Simulation summary

[optB88-vdW//rev-vdW-DF2] reaction Ru(EtCp)(dmpd)* → Ru(cyclo[C(CH2CH3)CCHCHCH])(dmpd)* + H* on Ru(10-15), dmpd: 2,4-dimethylpentadienyl (remark: the same calculation in rev-vdW-DF2 missed its lab check; the barrier may be far too high, as the path may not begin at the reactant's lowest pose; no saddle, as the path falls straight to the products): energy barrier of the proposed pathway from the adsorbed reactant = 0.46 eV, Ea,app along the proposed path (gas-phase reactant as reference) = -3.71 eV